Calculated properties

initially bare Au(100), after adsorbing 3.0 Br per nm², 1.34 nm² cell by r2SCAN+rVV10 (remark: from a provisional projection) => mean ICOHP of the intact back bonds to Au before the modification (surface Au bonded to 1 Br of the added atoms) -0.71 eV, mean ICOHP of the intact back bonds to Au after the modification (surface Au bonded to 1 Br of the added atoms) -0.63 eV